crystal, space group, method, remark, conduction-band effective mass [m₀]
Cs4Li4Te3Se, I4mm, PBEsol, doubtful, 0.72
PbCd₄S₃Se₂, Imm2, LDA, -, 0.68